PBE+D3(BJ) gives a sheet of In2SeS (space group P-3m1) (2 layers) a mean distance to the closest neighbouring atom of 2.593 angstrom, a thickness d from the bottommost to the topmost atom of 13.44 angstrom and an average spacing between adjacent layers of 8.078 angstrom.